DFT results

RaNaAgSiS4 [C2, No. 5] by PET-MAD-S 1.6 (machine-learned potential) (remark: doubtful) → ΔH_mix relative to RaAg2SiS4 (I222) and RaNa2SiS4 (I222) -10.23 meV per atom